compound	symmetry	case	method	result
Co$_{2}$Cd$_{2}$Ge	P-3m1	-	optB88-vdW	density of states within about 0.2 eV of the Fermi level 0.808 states/eV per atom
TiPtHg	P4/nmm	same cell size and shape as TiPtAu	r2SCAN	density of states within about 0.2 eV of the Fermi level 0.794 states/eV per atom
PdCuO$_{2}$	R-3m	-	TM	density of states within about 0.2 eV of the Fermi level 0.824 states/eV per atom; mean Fermi velocity 2.883 10⁵ m/s
W$_{3}$Ru$_{5}$	P-6m2	-	r²SCAN-L	density of states within about 0.2 eV of the Fermi level 0.915 states/eV per atom
YZrBi	P4/nmm	-	PBEsol	density of states within about 0.2 eV of the Fermi level 0.888 states/eV per atom; shear modulus (Hill average) 36.66 GPa; Young's modulus (Hill average) 95.76 GPa; elastic constant C11 104.7 GPa; elastic constant C12 76.58 GPa; elastic constant C13 56.94 GPa
HfMo$_{2}$VC$_{4}$	P4/mmm	-	LDA	density of states within about 0.2 eV of the Fermi level 0.478 states/eV per atom
Mg$_{4}$Zn$_{2}$In	R-3m	-	PBEsol	density of states within about 0.2 eV of the Fermi level 0.383 states/eV per atom; elastic constant C11 60.93 GPa; elastic constant C12 48.49 GPa; elastic constant C13 28.20 GPa; elastic constant C33 59.29 GPa; elastic constant C44 13.99 GPa
Co$_{3}$Si	Fm-3m	-	PBEsol	density of states within about 0.2 eV of the Fermi level 1.367 states/eV per atom; mean Fermi velocity 2.003 10⁵ m/s; spin polarisation near the Fermi level -69.02 %; largest spin moment on one atom 1.458 μB
CoSn2	I4/mcm	-	LDA	density of states within about 0.2 eV of the Fermi level 0.474 states/eV per atom
Ti6PdPt	Pm-3	+1.5% biaxial strain in the (110) plane	HSE06	density of states within about 0.2 eV of the Fermi level 0.826 states/eV per atom; energy relative to the unstrained cell 4.075 meV/atom; mean in-plane stress, positive in tension 2.639 GPa
AlBiS$_{2}$	P2/c	-	LDA	density of states within about 0.2 eV of the Fermi level 0.117 states/eV per atom
rock-salt InP	-	-	PBEsol	density of states within about 0.2 eV of the Fermi level 0.531 states/eV per atom; mean Fermi velocity 7.511 10⁵ m/s
CoB	P63/mmc	-	LDA	density of states within about 0.2 eV of the Fermi level 0.191 states/eV per atom; mean Fermi velocity 5.443 10⁵ m/s
Ti$_{2}$InN	R3m	-	PBEsol	density of states within about 0.2 eV of the Fermi level 0.582 states/eV per atom; mean Fermi velocity 2.590 10⁵ m/s; Drude plasma energy (mean over directions) 3.248 eV; Drude plasma energy (in the basal plane) 3.596 eV; Drude plasma energy (along c) 2.407 eV; resistivity times mean free path, ρλ (mean over directions) 16.62 10⁻¹⁶ Ω m²
Zr$_{3}$NiN	Cmcm	-	PBEsol	density of states within about 0.2 eV of the Fermi level 0.519 states/eV per atom
Tb2B	R-3m	-	HSE06	density of states within about 0.2 eV of the Fermi level 0.584 states/eV per atom; spin polarisation near the Fermi level -14.05 %; largest spin moment on one atom 6.176 μB
LaTi$_{2}$Ga$_{2}$	I4/mmm	same cell size and shape as LaSc$_{2}$Ga$_{2}$	PBEsol	density of states within about 0.2 eV of the Fermi level 1.091 states/eV per atom; spin polarisation near the Fermi level 12.94 %; largest spin moment on one atom 0.714 μB; Drude plasma energy (mean over directions) 3.031 eV; Drude plasma energy (in the basal plane) 2.775 eV; Drude plasma energy (along c) 3.488 eV
AgAu$_{5}$Zn$_{2}$	I4/mmm	-	r2SCAN	density of states within about 0.2 eV of the Fermi level 0.300 states/eV per atom
AuGeTe4	C2/m	-2.4% biaxial strain in the (010) plane	rev-vdW-DF2	density of states within about 0.2 eV of the Fermi level 0.575 states/eV per atom; energy relative to the unstrained cell 8.555 meV/atom; mean in-plane stress, positive in tension -2.143 GPa
AlB2-type HfB2	P6/mmm	+1.5% uniaxial strain along [11-20]	WC	density of states within about 0.2 eV of the Fermi level 0.097 states/eV per atom
CdSc$_{2}$O	R3m	-	HSE03	density of states within about 0.2 eV of the Fermi level 0.518 states/eV per atom; mean Fermi velocity 3.568 10⁵ m/s
Ba$_{2}$HgAuAs$_{2}$	P-6m2	-	HSE06	density of states within about 0.2 eV of the Fermi level 0.569 states/eV per atom
Ti$_{5}$Ga	Cmmm	+3% strain along [001], no Poisson relaxation	HSE06	density of states within about 0.2 eV of the Fermi level 0.930 states/eV per atom
In$_{3}$GaP$_{2}$Sb$_{2}$	R3m	+3.6% (0001) biaxial strain	SG4	density of states within about 0.2 eV of the Fermi level 0.047 states/eV per atom; energy relative to the unstrained cell 23.73 meV/atom; mean in-plane stress, positive in tension 3.579 GPa
SrCuPtGe$_{2}$	I-4m2	-	optB88-vdW	density of states within about 0.2 eV of the Fermi level 0.485 states/eV per atom
MgPt$_{5}$P	P4/mmm	-	LDA	density of states within about 0.2 eV of the Fermi level 0.410 states/eV per atom
MoAlN2	I41/amd	-	PBEsol	density of states within about 0.2 eV of the Fermi level 0.338 states/eV per atom
ZrAuCu$_{2}$	Pmm2	same cell size and shape as ZrAuAg$_{2}$	HSE06	density of states within about 0.2 eV of the Fermi level 0.534 states/eV per atom; mean Fermi velocity 5.037 10⁵ m/s
Mo$_{3}$Ru	Immm	-	r²SCAN+SOC	density of states within about 0.2 eV of the Fermi level 0.884 states/eV per atom; mean Fermi velocity 4.353 10⁵ m/s
BaMg$_{2}$AgZn	I4mm	-	vdW-DF	density of states within about 0.2 eV of the Fermi level 0.696 states/eV per atom
Pt$_{2}$AgAu$_{5}$	I4/mmm	-1% uniaxial strain parallel to [110]	r2SCAN	density of states within about 0.2 eV of the Fermi level 0.377 states/eV per atom; energy relative to the unstrained cell 0.209 meV/atom; uniaxial stress, positive in tension -0.426 GPa
TaNbMoRh	P4mm	-	SCAN	density of states within about 0.2 eV of the Fermi level 0.711 states/eV per atom; mean Fermi velocity 4.080 10⁵ m/s